Simulation summary

Co$_3$Sn$_4$ [R$\bar{3}$m, No. 166], (10$\bar{1}$1) surface, 10.3 Å slab / optPBE-vdW / work function: 4.47 eV
FeIr$_8$ [I4/mmm, No. 139], (110) surface, 11.4 Å slab / r²SCAN / work function: 5.48 eV
Ca$_3$Ni$_2$Ga$_4$ [C2/m, No. 12], (010) surface, 8.6 Å slab / mBEEF / work function: 3.54 eV
2H-Au, (11$\bar{2}$0) surface, 7.1 Å slab / GGA-PBEsol (remark: doubtful) / work function: 5.09 eV [experiment: Au (phase not stated): work function = 5.1 eV (measured in UHV)]
RhPt$_3$ [I4/mmm, No. 139], (100) surface, 5.8 Å slab / HSE / work function: 5.59 eV
NiCu$_5$ [P$\bar{3}$m1, No. 164], (11$\bar{2}$0) surface, 5.0 Å slab / HSE12s (remark: doubtful) / work function: 4.21 eV
Zr6Ga2Al, (10-10) film, about 13 Å thick (on the ordered crystal's own axes), with In for the outermost Ga / GGA-PBEsol / work function: 4.00 eV
HfTi$_2$C$_2$N [I4mm, No. 107], (110) surface, 8.8 Å slab / HSE03+SOC / work function: 3.54 eV
MoRu3Al2 [P4/mmm], (101) surface, 8.5 Å film / r²SCAN / work function: 4.22 eV
PdAu$_2$Sn$_4$ [C2/m, No. 12], (010) surface, 10.4 Å slab / HSE12s / work function: 4.53 eV
CoTeI [Pmmn, No. 59], sheet, 2 ML / DFT-LDA / work function: 5.20 eV
Co$_4$ZnGa$_3$ [R$\bar{3}$m, No. 166], (11$\bar{2}$0) surface, 8.0 Å slab / r²SCAN (remark: doubtful: the cells may be in different spin or electronic states, so their differences needn't come from the stated change) / work function: 4.87 eV
CaNiIn$_2$, (001) film, ≈8-Å-thick layer / r²SCAN / work function: 3.95 eV
BaMgPt2Al [I-4m2], (100) surface, 4.3 Å film / r²SCAN / work function: 2.61 eV
TiFe$_3$Al$_2$ [P4/mmm, No. 123], (101) surface, 10.9 Å slab / GGA-PBEsol (remark: doubtful) / work function: 4.13 eV
La2RhSn4 [Amm2], (110) surface, 4.8 Å film / r²SCAN+rVV10 / work function: 3.46 eV
LiMoOsAl [F-43m], (110) surface, 8.5 Å film / GGA-PBEsol / work function: 4.09 eV
Ti$_2$VGe$_2$ [P4/mbm, No. 127], (101) surface, 9.3 Å slab / r²SCAN / work function: 4.08 eV
MgAg$_2$Cu [I$\bar{4}$m2, No. 119], (100) surface, 9.8 Å slab / r²SCAN+rVV10 / work function: 4.04 eV
MnCoGa [I4mm], (100) surface, 5.9 Å film / HSE12 (remark: doubtful) / work function: 3.58 eV
Y$_2$ZnIn, (110) film, ≈10-Å-thick layer / r²SCAN / work function: 3.71 eV
BaMg$_2$Ga$_6$ [Immm, No. 71], (100) surface, 4.3 Å slab / HSE / work function: 3.04 eV
LaNiCuGa [R3m, No. 160], (11$\bar{2}$0) surface, 10.5 Å slab / GGA-PBEsol / work function: 3.72 eV
PdNiAuIn$_2$ [P3m1, No. 156], (11$\bar{2}$0) surface, 4.3 Å slab / HISS (remark: doubtful) / work function: 4.41 eV